* ordered Sc0.75Al0.25N in Cmmm, uniaxially strained by +2% along [001], zero transverse strain: LDA (remark: doubtful) softest optical mode frequency at q = 0 (negative if unstable) 149.5 1/cm
* Be5Zr in P6/mmm: vdW-DF-cx (remark: doubtful: the result may have an error that comes from the set-up or the analysis) elastic tensor component C44 160.3 GPa, isotropic Poisson ratio (VRH) 0.116, longitudinal wave velocity of the polycrystalline aggregate 8.789 km/s, polycrystalline shear wave velocity 5.795 km/s, Debye temperature derived from elastic moduli 864.1 K
* LuAlO3 in P63/mmc, (10-10) plane strained biaxially by -0.5%: HSE06@PBE theoretical Eg 5.50 eV
* TaSiC2 in Pm, -2.25% uniaxial strain along [001]: SCAN density of states within about 0.4 eV of the Fermi energy 0.316 states/eV per atom